*C6H6 + *O → *cyclo[CCHCHCHCHCH] + *OH on the (321) facet of Mo / optB88-vdW//rev-vdW-DF2 (remark: not checked against measurements) / ΔE of reaction with adsorbates at infinite separation 0.65 eV